Calculated properties

Crystal; Space group; Case; Theory; Result
Pt5Ni4; C2/m, #12; (100) surface plane, 8.0 Å thick film; r²SCAN+rVV10; "electronic density of states near the Fermi level (within about 0.2 eV) 0.806 states/eV per atom; spin polarization around the Fermi energy -44.59 %; largest on-site spin moment 1.138 μB"
Ti2Pt3Cu3; R32, #155; (10-10) surface plane, 8.1 Å thick film; DFT-HSE06; electronic density of states near the Fermi level (within about 0.2 eV) 0.358 states/eV per atom